Relaxed structures from a DFT study of Ga on As's site next to S on As's site in GaAs (F-43m)

They can include metastable forms, forms that only their symmetry keeps from distorting, and reference structures, such as a clean host or a free molecule. Many lattices were held, and may come from another functional. Learned potentials proposed many of the starting structures, and made any amorphous part.

A supercell with the defect (30 As, 33 Ga and 1 S atoms, charge +1, net moment 2 μB), relaxed in r2SCAN:
64
Lattice="0 0 -11.3358 11.3362 0 0 0 -11.3362 0" pbc="T T T"
Ga 11.324 -11.335 -11.333
Ga 2.835 -8.505 -11.313
Ga 5.671 -5.669 -11.314
As 1.42 -9.919 -9.918
As 7.088 -9.923 -9.917
As 4.261 -7.094 -9.906
As 9.922 -7.083 -9.922
As 1.417 -4.252 -9.922
As 7.086 -4.254 -9.919
As 4.245 -1.424 -9.924
As 9.921 -1.419 -9.918
Ga 2.833 -11.321 -8.515
Ga 5.674 -8.508 -8.502
Ga 11.33 -8.506 -8.501
Ga 2.834 -5.668 -8.518
Ga 8.486 -5.668 -8.513
Ga 0 -2.834 -8.509
Ga 5.672 -2.829 -8.502
Ga 8.503 -0.002 -8.505
As 4.268 -9.92 -7.072
As 9.921 -9.918 -7.083
As 1.43 -7.063 -7.069
As 7.086 -7.103 -7.071
As 4.229 -4.263 -7.068
As 9.893 -4.245 -7.109
As 1.41 -1.39 -7.109
As 7.084 -1.419 -7.084
Ga 0.007 -11.322 -5.669
Ga 2.829 -8.518 -5.676
Ga 8.515 -8.505 -5.668
Ga 5.683 -5.663 -5.675
Ga 11.281 -5.648 -5.699
Ga 2.814 -2.775 -5.698
Ga 8.488 -2.842 -5.67
Ga 5.671 -0.013 -5.669
As 7.079 -9.913 -4.256
Ga 1.447 -4.28 -4.267
As 9.897 -1.395 -4.26
As 1.435 -9.911 -4.228
S 4.3 -7.135 -4.244
As 9.931 -7.09 -4.235
As 7.077 -4.27 -4.228
As 4.257 -1.427 -4.232
Ga 2.815 -5.65 -2.868
Ga 11.313 -2.807 -2.866
Ga 8.489 -11.324 -2.826
Ga 0.02 -8.493 -2.811
Ga 5.687 -8.522 -2.82
Ga 8.511 -5.676 -2.825
Ga 5.659 -2.854 -2.81
Ga 2.842 -0.007 -2.824
As 4.243 -9.91 -1.414
As 9.923 -9.92 -1.419
As 1.465 -7.108 -1.409
As 7.076 -7.076 -1.416
As 4.272 -4.299 -1.41
As 9.93 -4.256 -1.421
As 1.419 -1.421 -1.418
As 7.087 -1.422 -1.418
Ga 8.5 -8.51 -0.005
Ga 0.023 -5.678 -0.017
Ga 2.84 -2.858 -0.019
Ga 8.504 -2.825 0.001
Ga 5.675 -0.002 -0.003

A supercell with the defect (30 As, 33 Ga and 1 S atoms, charge +1, net moment 2 μB), relaxed in HSE06:
64
Lattice="0 0 -11.3358 11.3362 0 0 0 -11.3362 0" pbc="T T T"
Ga 2.838 -8.508 -11.31
Ga 5.675 -5.672 -11.312
As 1.419 -9.92 -9.918
As 7.087 -9.923 -9.917
As 4.261 -7.094 -9.906
As 9.922 -7.082 -9.922
As 1.416 -4.252 -9.922
As 7.086 -4.254 -9.919
As 4.245 -1.424 -9.923
As 9.92 -1.418 -9.921
Ga 2.834 -11.322 -8.514
Ga 5.674 -8.508 -8.502
Ga 11.332 -8.506 -8.502
Ga 2.835 -5.668 -8.519
Ga 8.485 -5.668 -8.513
Ga -0.001 -2.833 -8.511
Ga 5.671 -2.831 -8.502
Ga 8.504 -0.002 -8.505
As 4.266 -9.919 -7.072
As 9.92 -9.917 -7.085
As 1.433 -7.065 -7.07
As 7.084 -7.101 -7.071
As 4.229 -4.266 -7.068
As 9.888 -4.238 -7.113
As 1.403 -1.385 -7.113
As 7.082 -1.418 -7.085
Ga 0.006 -11.318 -5.668
Ga 2.831 -8.518 -5.672
Ga 8.514 -8.505 -5.668
Ga 5.682 -5.665 -5.672
Ga 11.266 -5.66 -5.716
Ga 2.825 -2.76 -5.713
Ga 8.485 -2.84 -5.669
Ga 5.671 -0.011 -5.668
As 7.078 -9.912 -4.257
Ga 1.457 -4.291 -4.263
As 9.891 -1.389 -4.265
As 1.434 -9.908 -4.228
S 4.304 -7.139 -4.244
As 9.929 -7.091 -4.233
As 7.074 -4.268 -4.228
As 4.258 -1.424 -4.23
Ga 2.829 -5.665 -2.855
Ga 11.299 -2.794 -2.861
Ga 8.488 -11.322 -2.825
Ga 0.019 -8.493 -2.808
Ga 5.689 -8.523 -2.818
Ga 8.509 -5.674 -2.828
Ga 5.66 -2.853 -2.808
Ga 2.841 -0.004 -2.825
As 4.244 -9.91 -1.414
As 9.923 -9.92 -1.418
As 1.465 -7.112 -1.403
As 7.077 -7.076 -1.417
As 4.277 -4.299 -1.405
As 9.929 -4.258 -1.423
As 1.424 -1.425 -1.421
As 7.086 -1.421 -1.418
Ga 8.502 -8.51 -0.003
Ga 0.023 -5.677 -0.015
Ga 2.841 -2.861 -0.016
Ga 8.505 -2.828 0
Ga 5.675 -0.002 -0.002
Ga 11.329 -0.001 0.001

A supercell with the defect (30 As, 33 Ga and 1 S atoms, charge +1, net moment 2 μB), relaxed in PBEsol:
64
Lattice="0 0 -11.3358 11.3362 0 0 0 -11.3362 0" pbc="T T T"
Ga 11.325 -11.335 -11.331
Ga 2.832 -8.504 -11.315
Ga 5.669 -5.666 -11.315
Ga 8.503 -2.825 -11.333
As 1.421 -9.919 -9.918
As 7.088 -9.923 -9.917
As 4.261 -7.095 -9.909
As 9.922 -7.082 -9.921
As 1.416 -4.251 -9.922
As 7.086 -4.255 -9.919
As 4.246 -1.424 -9.923
As 9.922 -1.42 -9.917
Ga 2.833 -11.321 -8.512
Ga 5.672 -8.507 -8.503
Ga 11.331 -8.507 -8.501
Ga 2.834 -5.667 -8.518
Ga 8.485 -5.667 -8.51
Ga 0.001 -2.835 -8.503
Ga 5.673 -2.83 -8.501
Ga 8.503 -0.001 -8.505
As 4.269 -9.92 -7.07
As 9.922 -9.92 -7.082
As 1.428 -7.063 -7.071
As 7.085 -7.103 -7.07
As 4.229 -4.261 -7.069
As 9.897 -4.25 -7.105
As 1.415 -1.394 -7.106
As 7.086 -1.42 -7.082
Ga 0.009 -11.327 -5.667
Ga 2.833 -8.51 -5.672
Ga 8.514 -8.507 -5.669
Ga 5.676 -5.667 -5.671
Ga 11.293 -5.643 -5.688
Ga 2.808 -2.788 -5.687
Ga 8.494 -2.843 -5.667
Ga 5.672 -0.013 -5.669
As 7.077 -9.912 -4.255
Ga 1.44 -4.274 -4.277
As 9.903 -1.4 -4.252
As 1.435 -9.91 -4.229
S 4.295 -7.13 -4.244
As 9.93 -7.093 -4.236
As 7.077 -4.269 -4.228
As 4.259 -1.428 -4.235
Ga 2.809 -5.646 -2.884
Ga 11.328 -2.82 -2.868
Ga 8.49 -11.324 -2.828
Ga 0.019 -8.493 -2.81
Ga 5.68 -8.514 -2.827
Ga 8.513 -5.674 -2.828
Ga 5.659 -2.853 -2.81
Ga 2.841 -0.008 -2.828
As 4.241 -9.908 -1.416
As 9.923 -9.921 -1.418
As 1.465 -7.104 -1.413
As 7.074 -7.073 -1.418
As 4.268 -4.3 -1.414
As 9.929 -4.253 -1.42
As 1.419 -1.42 -1.417
As 7.087 -1.422 -1.417
Ga 8.499 -8.507 -0.006
Ga 0.023 -5.677 -0.018
Ga 2.84 -2.859 -0.021
Ga 5.672 0 -0.005

A supercell with the defect (30 As, 33 Ga and 1 S atoms, charge +1, net moment 2 μB), relaxed in RPBE:
64
Lattice="0 0 -11.3358 11.3362 0 0 0 -11.3362 0" pbc="T T T"
Ga 2.834 -8.505 -11.312
Ga 5.67 -5.669 -11.312
Ga 11.326 0 -11.333
As 1.42 -9.919 -9.917
As 7.088 -9.923 -9.917
As 4.261 -7.096 -9.905
As 9.927 -7.079 -9.924
As 1.416 -4.251 -9.922
As 7.086 -4.254 -9.919
As 4.244 -1.428 -9.923
As 9.921 -1.42 -9.917
Ga 2.837 -11.32 -8.513
Ga 5.674 -8.509 -8.5
Ga 11.334 -8.503 -8.499
Ga 2.833 -5.667 -8.518
Ga 8.485 -5.671 -8.513
Ga 0 -2.835 -8.505
Ga 5.67 -2.832 -8.499
Ga 8.503 -0.001 -8.504
As 4.268 -9.92 -7.068
As 9.922 -9.918 -7.084
As 1.427 -7.06 -7.067
As 7.085 -7.103 -7.068
As 4.226 -4.262 -7.066
As 9.891 -4.245 -7.109
As 1.41 -1.388 -7.109
As 7.084 -1.42 -7.083
Ga 0.009 -11.321 -5.667
Ga 2.832 -8.51 -5.671
Ga 8.516 -8.505 -5.668
Ga 5.675 -5.666 -5.67
Ga 11.281 -5.643 -5.693
Ga 2.808 -2.778 -5.694
Ga 8.488 -2.843 -5.667
Ga 5.669 -0.016 -5.667
As 7.078 -9.913 -4.258
Ga 1.441 -4.276 -4.279
As 9.898 -1.395 -4.259
As 1.435 -9.909 -4.226
S 4.3 -7.134 -4.245
As 9.933 -7.094 -4.234
As 7.076 -4.269 -4.226
As 4.258 -1.431 -4.232
Ga 2.815 -5.652 -2.889
Ga 11.323 -2.813 -2.875
Ga 8.488 -11.323 -2.827
Ga 0.02 -8.492 -2.806
Ga 5.685 -8.519 -2.822
Ga 8.514 -5.674 -2.827
Ga 5.658 -2.855 -2.806
Ga 2.841 -0.008 -2.826
As 4.241 -9.909 -1.414
As 9.923 -9.921 -1.417
As 1.471 -7.104 -1.413
As 7.076 -7.074 -1.416
As 4.268 -4.307 -1.414
As 9.933 -4.251 -1.424
As 1.419 -1.423 -1.418
As 7.087 -1.422 -1.417
Ga 8.501 -8.506 -0.004
Ga 0.027 -5.676 -0.023
Ga 2.841 -2.862 -0.024
Ga 8.505 -2.827 0
Ga 5.671 -0.001 -0.002
